Calculated properties

(100)-oriented cubic Bi7Ni8RuY8 surface (space group F-43m) by r2SCAN => surface energy γ 1.3 J m-2
monoclinic LuO6TaTi (space group P2_1/c) by r2SCAN => heat of formation -3.5 eV/atom
Heusler ScPd2Sn (space group Fm-3m) by r2SCAN => K0 138 GPa
L12 TiAl3 (space group Pm-3m), (111) surface by r2SCAN+rVV10 => work function 4.5 eV